Calculated properties

(101)-oriented alpha-cristobalite SiO₂ with a silanol number of 4.9 OH/nm2 (all single silanols), reaction Y-O-H* + Sn(NMe2)4 → Y-O-Sn(NMe2)3* + HNMe2 (next cycle's ligand exchange; following O-H* + YCp3 → O-Y(C5H5)2* + CpH and then O-Y(C5H5)2* + H2O → O-Y(C5H5)(OH)* + CpH and then O-Y(C5H5)(OH)* + H2O → O-Y(OH)2* + CpH; the grafted Y is bonded to three O and one OH of the surface), 1.63 nm² cell by r2SCAN+rVV10 (remark: a surface group had already gained or lost an atom, unlike in the equation; the starting fragment isn't quite the equation's; charges from the smooth valence density) → AIM charge of the reacting O atom in the transition structure -1.31 e, AIM charge of the reacting H atom in the transition structure 0.57 e, AIM charge of the reacting Sn atom in the transition structure 2.12 e, AIM charge of the reacting N atom in the transition structure -1.24 e